1. Ir3Ga (space group Imm2): r²SCAN ρλ along the worst axis 15.2 ×10⁻¹⁶ Ω m²
2. rhombohedral GaAg₃Sc₄ (space group R-3m, rhombohedral): r²SCAN ρλ along the worst axis 12.6 ×10⁻¹⁶ Ω m²
3. hexagonal CuV₃Ta₂ (space group P6₃/mmc, hexagonal): r²SCAN ρλ along the worst axis 16.4 ×10⁻¹⁶ Ω m²
4. orthorhombic RhLaCa₂ (space group Cmcm, orthorhombic): r²SCAN ρλ along the worst axis 54.6 ×10⁻¹⁶ Ω m²
5. Pd2Cu3Ag2 (space group C2/m): r²SCAN ρλ along the worst axis 14.6 ×10⁻¹⁶ Ω m²
6. tetragonal Ga₅FeU (space group P4/mmm, tetragonal): r²SCAN ρλ along the worst axis 27.6 ×10⁻¹⁶ Ω m²
7. Ta5B2As (space group I4/mcm): r²SCAN ρλ along the worst axis 27.1 ×10⁻¹⁶ Ω m²
8. rhombohedral AuPdRh₂Mg₄ (space group R-3m, rhombohedral): r²SCAN ρλ along the worst axis 18.5 ×10⁻¹⁶ Ω m²
9. hexagonal Al₉FeSr (space group P6₃/mmc, hexagonal): r²SCAN ρλ along the worst axis 24.6 ×10⁻¹⁶ Ω m²
10. trigonal Ir₂RhCo₂ (space group P-3m1, trigonal): r²SCAN ρλ along the worst axis 9.34 ×10⁻¹⁶ Ω m², spin polarisation of the current 11 %
11. monoclinic Pt₃Pd₆Fe (space group P2₁/m, monoclinic): r²SCAN ρλ along the worst axis 13.8 ×10⁻¹⁶ Ω m², spin polarisation of the current 45 %
12. tetragonal Al₁₅Au₃Cu₂Y₅ (space group I4mm, tetragonal): r²SCAN ρλ along the worst axis 42.7 ×10⁻¹⁶ Ω m²
13. orthorhombic IrRhRuTa (space group Pmmm, orthorhombic): r²SCAN ρλ along the worst axis 9.28 ×10⁻¹⁶ Ω m²
14. rhombohedral GaFe₃C (space group R-3m, rhombohedral): r²SCAN ρλ along the worst axis 32.0 ×10⁻¹⁶ Ω m²
15. ThCoGa4 (space group Cmcm): r²SCAN ρλ along the worst axis 30.6 ×10⁻¹⁶ Ω m²
16. Sc8P3Te4Se (space group R-3m): r²SCAN ρλ along the worst axis 60.5 ×10⁻¹⁶ Ω m²